[HSE06 hybrid DFT] In3 S2 Se2 [C2/m, no. 12], (110) slab, 3.7 Å thick layer: calculated band-gap energy = 0.00 eV
[HLE17] Co2 Si3 [P-3m1, no. 164], (0001) slab, 18.5 Å thick layer: electron work function = 5.81 eV
[optPBE-vdW] Co1 Ge2 Ir1 Ta2 [Cmm2, no. 35] (remark: doubtful: it includes the strain energy of another functional's geometry): formation energy referenced to the P-43m phases of TaCoGe and TaIrGe = 16.04 meV atom⁻¹
[r2SCAN meta-GGA] Mn2 Nb3 Ru1 [P4/mmm, no. 123], tungsten atom occupying a niobium lattice site (WNb) (next to 8 Mn and 6 Nb), 1 of 12 replaced: density of states N(E) averaged over approximately EF ± 0.4 eV = 0.787 states/eV per atom